First-principles data

At the vdW-DF2 level, Ti2PBi (P63/mmc, No. 194) (with the lattice vectors of Ti2PSb) shows a density of states within about 0.2 eV of the Fermi level of 0.469 states/eV per atom. According to PBEsol, Hf2PdO (Cmcm) (on the lattice of Hf2PdN) has a density of states within about 0.2 eV of the Fermi level of 0.359 states/eV per atom. At the PBEsol level, Ti2Cu2Co2ZnAl (P-4m2, No. 115) (with the lattice vectors of Ti2Ir2Co2ZnAl) shows a density of states within about 0.2 eV of the Fermi level of 0.943 states/eV per atom, a shear modulus (Hill average) of 53.31 GPa, a Young's modulus (Hill average) of 141.9 GPa, an elastic constant C11 of 232.8 GPa, an elastic constant C12 of 64.45 GPa and an elastic constant C13 of 122.0 GPa. According to LDA, Fe4CoPd2Ni (I4/mmm, No. 139) ((001)-plane biaxial strain: +2.4%) has a density of states within about 0.2 eV of the Fermi level of 0.854 states/eV per atom, a spin polarisation near the Fermi level of -46.55 %, a largest spin moment on one atom of 2.688 μB, a magnetocrystalline anisotropy (positive for an easy axis) of 0.000 meV/atom, a magnetocrystalline anisotropy per volume (positive for an easy axis) of 0.003 MJ/m³ and an orbital moment of the most magnetic element of 0.065 μB. According to PBEsol, Hf2PtNi (P21/m, No. 11) has a density of states within about 0.2 eV of the Fermi level of 0.588 states/eV per atom. At the MS1 level, Y2Zn2Co (Immm, No. 71) (at 15 GPa) shows a density of states within about 0.2 eV of the Fermi level of 0.574 states/eV per atom. According to PBEsol, TaPd2Cu (P4/mmm, No. 123) has a density of states within about 0.2 eV of the Fermi level of 0.575 states/eV per atom and a mean Fermi velocity of 4.674 10⁵ m/s. At the r²SCAN+D3(BJ)-ATM+SOC level, PtCu5Al4 (P3m1) (-1.2% biaxial strain in the (0001) plane) (remark: doubtful) shows a density of states within about 0.2 eV of the Fermi level of 0.288 states/eV per atom. At the PBEsol level, V6RuCo (Pm-3, No. 200) (+0.5% [001] uniaxial strain) shows a density of states within about 0.2 eV of the Fermi level of 0.880 states/eV per atom, an energy relative to the unstrained cell of 0.311 meV/atom and a uniaxial stress, positive in tension of 1.755 GPa. According to HSE12s+SOC, NbHf2Te3SSe2 (Cm) has a density of states within about 0.2 eV of the Fermi level of 0.350 states/eV per atom. According to r²SCAN+SOC, Au3Cu (Pmmn, No. 59) has a density of states within about 0.2 eV of the Fermi level of 0.301 states/eV per atom. At the PBEsol level, Ti2AlN MAX phase (+1.6% [0001] uniaxial strain) shows a density of states within about 0.2 eV of the Fermi level of 0.465 states/eV per atom, an energy relative to the unstrained cell of 2.556 meV/atom and a uniaxial stress, positive in tension of 4.012 GPa.